Simulation summary

Eu2O2(SO4) (space group C2/c) | r²SCAN+D3 | calculated band gap 0.00 eV
cubic cesium lead chloride | r²SCANh | bulk modulus K 25 GPa; vs measured: bulk modulus = 20.5 GPa (cubic perovskite, 323 K, adiabatic, from single-crystal constants, pulse ultrasonic elastic constants)
rock-salt TaC (space group Fm-3m) | B3LYP | E_form -0.61 eV/atom; vs measured: formation enthalpy = -144.63 kJ/mol, or -0.74948 eV/atom (298 K)
KInS2 (space group C2/c, #15) | B3LYP | cell parameter a 11.298 Å | lattice constant b 11.298 Å | lattice parameter c 15.306 Å | angle between the a and c axes 100.86 °